1. zinc-blende GaN in F-43m, (110) surface, 8.0 Å film: PET-OMat-S (machine-learned potential) E_surf 1.75 J m-2